Q: What does r²SCAN give for ThGa$_2$ intermetallic (space group I4$_1$/amd, tetragonal)?
A: The intrinsic resistivity at 300 K is 32 uOhm cm.

Q: What does r²SCAN give for barium platinum silicide (BaPtSi) (space group P6$_3$/mmc, hexagonal)?
A: The theoretical density is 7.83 g/cm3, the energy relative to competing phases is 180 meV/atom, the cohesive energy is 5.03 eV/atom and the N(E$_F$) is 0.77 per eV per atom.

Q: What does r²SCAN give for gallium aluminum oxide (GaAlO$_3$) (space group R$\bar{3}$, rhombohedral)?
A: The V/N is 9 Å^3/atom.

Task: estimate the PBEsol result for Li2WO4 (space group P-1) (window: 700 1400).
Answer: absolute Raman efficiency of the dominant line in the 700–1400 cm⁻¹ window 647.3 10⁻⁹ per cm and steradian, total Raman dS/dΩ (non-LO modes, 700–1400 cm⁻¹) 1206.9 10⁻⁹ per cm and steradian, area of the dominant Raman band in the 700–1400 cm⁻¹ window normalised to the whole-spectrum area 30 % and highest Γ-point phonon frequency without LO–TO splitting 834 cm⁻¹

Task: estimate the r2SCAN+rVV10 result for HgInTe$_2$Br (space group Pmn2$_1$, orthorhombic).
Answer: theoretical VBM–CBM gap 1.1 eV

Task: estimate the r²SCAN result for tetragonal RaCaPb2F8 (space group I-4m2).
Answer: magnetization M 0.0 μ_B/atom

Task: estimate the r²SCAN result for thallium iron sulfide (TlFeS$_2$) (space group C2/m, monoclinic).
Answer: conduction-band effective mass 3.56 m_0

Task: estimate the r²SCAN result for Ca4Y2NiPt (space group Amm2).
Answer: theoretical density 4.13 g/cm3, energy relative to competing phases 118 meV/atom, cohesive energy 3.69 eV/atom and N(E$_F$) 0.87 per eV per atom

Q: What does r2SCAN+rVV10 give for CaAlSi (space group P63/mmc)?
A: The theoretical density is 2.37 g/cm3, the energy relative to competing phases is 18 meV/atom, the cohesive energy is 4.02 eV/atom and the N(E$_F$) is 0.34 per eV per atom.

Q: What does r2SCAN+rVV10 give for 2H-gallium(III) antimonide?
A: The electron DOS mass is 0.19 m_0, the effective electron mass m$_n$* in the direction of lowest mass is 0.09 m_0, the maximum directional electron effective mass is 0.97 m_0, the energy of the next band above the CBM at the same k-point, relative to the CBM is 0.08 eV, the hole density-of-states effective mass is 0.64 m_0 and the effective hole mass m$_h$* along the direction of smallest mass is 0.35 m_0.
As measured, GaSb (F-43m) has a hole mass of 0.06 m_e (smallest effective mass). As measured, GaSb (phase not stated) has an electron mass of 0.042 m_e (weighted average over directions).

Q: What does HSE06 give for cesium trifluorostannate (space group R3c, rhombohedral)?
A: The theoretical E$_g$ (direct) is 4.77 eV.

Task: estimate the HSE06 result for CdHSeF (space group P6cc, hexagonal).
Answer: theoretical VBM–CBM gap 1.7 eV

Task: estimate the HSE06 result for rubidium zinc telluride (Rb$_2$Zn$_3$Te$_4$) (space group C222, orthorhombic).
Answer: theoretical E$_g$ (direct) 2.17 eV, theoretical density 4.87 g/cm3 and energy relative to competing phases 28 meV/atom

Q: What does PBEsol, from the optical spectrum give for K$_2$MgPd$_2$ intermetallic (space group P4/nmm, tetragonal) (wavelength: 633, thickness: 10)?
A: The free-carrier plasma energy is 4.27 eV.

Q: What does time-dependent r2SCAN give for CrVO4-type aluminium orthophosphate?
A: The main EELS peak energy (TDDFT) is 26.6 eV.

Q: What does PET-OMAD, quasi-harmonic to first order (on a structure that the potential relaxed and DFT didn't) give for magnesium thioaluminate (space group I$\bar{4}$2m, tetragonal)?
A: The average linear thermal expansion coefficient at room temperature (machine-learning potential) is 4.6 ×10⁻⁶ K⁻¹, the mean linear thermal expansion coefficient from 300 to 1000 K predicted by a machine-learning potential is 5.6 ×10⁻⁶ K⁻¹, the Grüneisen parameter γ at room temperature (MLIP) is 0.34, the lattice thermal expansion coefficient (1/a)(da/dT) at room temperature with an ML potential is 10.2 ×10⁻⁶ K⁻¹, the α$_b$ (300 K, MLIP) is 10.2 ×10⁻⁶ K⁻¹ and the thermal expansion coefficient along the c axis at room temperature from a machine-learned potential is -6.7 ×10⁻⁶ K⁻¹.

Task: estimate the r²SCAN result for monoclinic sodium hexachlorozirconate(IV).
Answer: ε$_∞$ 3.02

Q: What does r²SCAN give for AgGe$_2$SbTe$_4$ (space group R3m, rhombohedral)?
A: The magnetization M is 0.0 μ_B/atom.

Task: estimate the the Wannier-Mott model (on r2SCAN's masses and permittivity) result for Tl$_4$I$_3$Br (space group Pm$\bar{3}$m, cubic).
Answer: effective Bohr radius of the Mott-Wannier exciton 19.1 angstrom and exciton binding energy E$_b$ (Wannier–Mott model) 0.067 eV

Q: What does r2SCAN+rVV10 give for silver mercuric iodide (space group I$\bar{4}$2m, tetragonal)?
A: The enthalpy of formation is -0.3 eV/atom.

Q: What does r2SCAN+rVV10 give for rubidium lutetium hafnium oxide (Rb$_2$Lu$_2$HfO$_6$) (space group Cm, monoclinic)?
A: The V/N is 17 Å^3/atom.

Q: What does Boltzmann equation in r2SCAN give for PbAlO(BO3) (space group Pnma) (temperature: 300)?
A: The directionally averaged lattice thermal conductivity κ$_L$ at room temperature from the r2SCAN phonon BTE is 4.97 W/(m·K), the smallest principal value of the lattice thermal conductivity tensor at room temperature calculated with the r²SCAN functional is 4.05 W/(m·K), the κ$_{ph}$ anisotropy (most conductive over least conductive direction) at room temperature in r2SCAN is 1.6, the mean phonon Γ/ω (r2SCAN, 300 K) is 1.7 % and the ratio of coherence conductivity κ$_c$ to total lattice thermal conductivity κ$_L$ at room temperature (BTE with the r2SCAN functional) is 8 %.

Q: What does r2SCAN, of the electrons alone, at long wavelengths give for celsian (barium aluminum silicate)?
A: The RI is 1.597 and the birefringence magnitude is 0.011.
As measured, it has a refractive index of 1.59 (celsian, at 589 nm, single listed value) and a size of the birefringence of 0.01 (celsian, at 589 nm).

Task: estimate the anisotropic Eliashberg theory in PBEsol result for Ac$_4$Bi$_3$Po (space group Pm$\bar{3}$m, cubic).
Answer: superconducting critical temperature T$_c$ (anisotropic Migdal–Eliashberg) 0.0 K